Calculated properties

Q: What does HSE06 give for monoclinic sodium tungsten fluoride NaWF5 (C2/c, #15)?
A: The calculated E_g is 2.6 eV.

Q: What does HSE06 give for monoclinic barium strontium calcium selenide BaSrCa2Se4 (P2/m, #10)?
A: The calculated E_g is 2.8 eV.

Q: What does HSE06 give for tetragonal thallium manganese fluoride Tl2MnF5 (P4/mmm, #123)?
A: The calculated E_g is 3.8 eV.

Q: What does HSE06 give for monoclinic MgIBr (C2/m, #12)?
A: The calculated E_g is 4.7 eV.

Task: estimate the r²SCAN result for monoclinic ScAs3O9 (Cc, #9).
Answer: calculated E_g 4.2 eV

Task: estimate the HSE06 result for C14H13N3O8 (P-1).
Answer: calculated E_g 2.4 eV

Task: estimate the HSE06 result for orthorhombic Tl2RbHCl4 (Fmm2, #42).
Answer: calculated E_g 3.5 eV

Q: What does HSE06 give for LiNiNp2S5 (Cmc21)?
A: The calculated E_g is 0.0 eV.

Q: What does HSE06 give for trigonal scandium chromium niobium oxide ScCrNbO6 (P-31c, #163)?
A: The calculated E_g is 2.2 eV.

Task: estimate the r²SCAN result for hexagonal MgZnIn intermetallic (P6_3/mmc, #194).
Answer: calculated E_g 0.0 eV

Q: What does HSE06 give for cubic francium neptunium selenide FrNpSe3 (Pm-3m, #221)?
A: The calculated E_g is 0.0 eV.

Task: estimate the HSE06 result for hexagonal rubidium americium oxide RbAmO2 (P6_3/mmc, #194).
Answer: calculated E_g 2.1 eV

Task: estimate the HSE06 result for trigonal rubidium sodium iridium bromide RbNaIrBr6 (P312, #149).
Answer: calculated E_g 1.1 eV

Task: estimate the r²SCAN result for orthorhombic yttrium rhodium phosphide Y3Rh7P2 (Cmmm, #65).
Answer: calculated E_g 0.0 eV

Q: What does r²SCAN give for tetragonal La15In4Sn intermetallic (P4/mmm, #123)?
A: The calculated E_g is 0.0 eV.

Q: What does HSE06 give for YbTcRhSi2 (I-4m2)?
A: The calculated E_g is 0.0 eV.